{"compound": "hexagonal Ni₂Cu₃Al₃", "space_group": "P6̄2m, no. 189", "method": "LDA", "density of electronic states g(E) within roughly 0.2 eV on either side of the Fermi level [states/eV per atom]": 0.300}
{"compound": "Mg2Ge", "space_group": "P-62m", "method": "revTPSS", "density of electronic states g(E) within roughly 0.2 eV on either side of the Fermi level [states/eV per atom]": 0.224}
{"compound": "tetragonal VNi₆Bi", "space_group": "P4/mmm, no. 123", "method": "r²SCAN", "remark": "doubtful: the average over energy may be far from the value at the Fermi level itself, and can even change the other way", "density of electronic states g(E) within roughly 0.2 eV on either side of the Fermi level [states/eV per atom]": 0.752}
{"compound": "BaLaMg2", "space_group": "P4/mmm", "method": "HSE", "density of electronic states g(E) within roughly 0.2 eV on either side of the Fermi level [states/eV per atom]": 0.882, "average band velocity magnitude at E_F [10⁵ m/s]": 2.872, "G_H [GPa]": 14.79, "isotropic Young's modulus in the Voigt–Reuss–Hill (VRH) scheme [GPa]": 36.81, "elastic tensor component C11 [GPa]": 52.24, "elastic tensor component C12 [GPa]": 1.69}
{"compound": "cubic Pd₃InC", "space_group": "Pm3̄m, no. 221", "method": "vdW-DF3-opt2", "density of electronic states g(E) within roughly 0.2 eV on either side of the Fermi level [states/eV per atom]": 0.391}
{"compound": "C54 TiGe2", "space_group": "Fddd", "system": "+0.5% biaxial strain in the (001) plane", "method": "HSE03", "density of electronic states g(E) within roughly 0.2 eV on either side of the Fermi level [states/eV per atom]": 0.293, "elastic strain energy [meV/atom]": 0.400, "mean in-plane normal stress in the tension-positive convention [GPa]": 0.932}
{"compound": "hexagonal zirconium ditelluride (ZrTe₂)", "space_group": "P6₃mc, no. 186", "system": "constrained to the TiTe₂ lattice", "method": "r2SCAN+D3(BJ)", "density of electronic states g(E) within roughly 0.2 eV on either side of the Fermi level [states/eV per atom]": 0.337}
{"compound": "trigonal TiV₂CN₂", "space_group": "P3m1, no. 156", "system": "constrained to the TiW₂CN₂ lattice", "method": "HSE", "remark": "doubtful: the cells may be in different spin or electronic states, so their differences needn't come from the stated change", "density of electronic states g(E) within roughly 0.2 eV on either side of the Fermi level [states/eV per atom]": 0.089}
{"compound": "AgRu7", "space_group": "P4/mmm", "method": "OFR2", "density of electronic states g(E) within roughly 0.2 eV on either side of the Fermi level [states/eV per atom]": 1.022}
{"compound": "Hf2PdNi3Al2", "space_group": "P-4m2", "method": "r²SCAN", "density of electronic states g(E) within roughly 0.2 eV on either side of the Fermi level [states/eV per atom]": 0.641}
{"compound": "Ag2LaPtGa", "space_group": "I4mm", "system": "on the lattice of Mg2LaPtGa", "method": "mBEEF", "density of electronic states g(E) within roughly 0.2 eV on either side of the Fermi level [states/eV per atom]": 0.404}
{"compound": "Sr2CaRuO6", "space_group": "I4/m", "method": "GGA-PBEsol", "density of electronic states g(E) within roughly 0.2 eV on either side of the Fermi level [states/eV per atom]": 0.423, "spin polarization near the Fermi level [%]": 82.54, "highest spin moment of any atom [Bohr magnetons]": 1.056}
{"compound": "tetragonal HfZrSi₂As₂", "space_group": "P4mm, no. 99", "method": "HSE", "remark": "doubtful", "density of electronic states g(E) within roughly 0.2 eV on either side of the Fermi level [states/eV per atom]": 0.251}
{"compound": "orthorhombic Rh₃PtAl₄", "space_group": "Pmmm, no. 47", "method": "r²SCAN", "density of electronic states g(E) within roughly 0.2 eV on either side of the Fermi level [states/eV per atom]": 0.259}
{"compound": "Nb2TiAu2", "space_group": "I4/mmm", "system": "on the lattice of Nb2VAu2", "method": "optB88-vdW", "density of electronic states g(E) within roughly 0.2 eV on either side of the Fermi level [states/eV per atom]": 0.910}
{"compound": "cubic TiIrPdCu", "space_group": "F4̄3m, no. 216", "method": "r²SCAN", "density of electronic states g(E) within roughly 0.2 eV on either side of the Fermi level [states/eV per atom]": 0.299, "average band velocity magnitude at E_F [10⁵ m/s]": 4.187}
{"compound": "tetragonal SrAg₂PtGe", "space_group": "I4mm, no. 107", "method": "SG4", "density of electronic states g(E) within roughly 0.2 eV on either side of the Fermi level [states/eV per atom]": 0.452}
{"compound": "1T-vanadium diselenide", "space_group": "P3̄m1, no. 164", "system": "shear strain of +1.5% between the [11̄00] and [112̄0] directions", "method": "rVV10", "density of electronic states g(E) within roughly 0.2 eV on either side of the Fermi level [states/eV per atom]": 0.538, "average band velocity magnitude at E_F [10⁵ m/s]": 2.796, "spin polarization near the Fermi level [%]": 7.91, "highest spin moment of any atom [Bohr magnetons]": 0.835, "elastic strain energy [meV/atom]": 0.630, "shear stress component [GPa]": 0.650}
{"compound": "trigonal TaWSe₃Te", "space_group": "P3m1, no. 156", "method": "r2SCAN+D3(BJ)-ATM", "density of electronic states g(E) within roughly 0.2 eV on either side of the Fermi level [states/eV per atom]": 0.485}
{"compound": "MoCr5", "space_group": "C2/m", "method": "LDA", "density of electronic states g(E) within roughly 0.2 eV on either side of the Fermi level [states/eV per atom]": 0.748}
{"compound": "tetragonal MnRh₂Al₃", "space_group": "P4/mmm, no. 123", "system": "-1.5% (001) biaxial strain", "method": "r²SCAN", "density of electronic states g(E) within roughly 0.2 eV on either side of the Fermi level [states/eV per atom]": 0.266, "spin polarization near the Fermi level [%]": -10.55, "highest spin moment of any atom [Bohr magnetons]": 2.915, "elastic strain energy [meV/atom]": 4.887, "mean in-plane normal stress in the tension-positive convention [GPa]": -3.889}
{"compound": "hexagonal titanium diselenide (TiSe₂)", "space_group": "P6₃mc, no. 186", "system": "+1.6% biaxial strain parallel to (0001), zero out-of-plane strain", "method": "LDA", "density of electronic states g(E) within roughly 0.2 eV on either side of the Fermi level [states/eV per atom]": 0.366, "elastic strain energy [meV/atom]": 3.246, "mean in-plane normal stress in the tension-positive convention [GPa]": 2.134}
{"compound": "tetragonal PtZnAg₂", "space_group": "P4mm, no. 99", "system": "constrained to the PtAuAg₂ lattice", "method": "PBEsol+SOC", "density of electronic states g(E) within roughly 0.2 eV on either side of the Fermi level [states/eV per atom]": 0.301, "average band velocity magnitude at E_F [10⁵ m/s]": 9.535}
{"compound": "tetragonal CaPdRuSi₂", "space_group": "I4̄m2, no. 119", "method": "r²SCAN", "density of electronic states g(E) within roughly 0.2 eV on either side of the Fermi level [states/eV per atom]": 0.319}